DFT results

Crystal & Case & Method & Remark & Core-level C 1s binding-energy shift (relative to C bonded to 2 H and 2 C in gaseous BuPO3H2, a mean over 2 such atoms) [eV] \\
\hline
hydroxylated monoclinic HfO2(-111), with 2.3 terminal OH and 2.3 bridging OH per nm² & C atom (in C4H10O3P; bonded to 2 H and 2 C; one of 2 alike) of reacted BuPO3H2 (split into C4H10O3P (on Hf) and H (on O)), coverage 0.76 per nm² & PBEsol ΔSCF on r2SCAN+rVV10 geometries & not checked against measurements; other products may be lower & -0.31 \\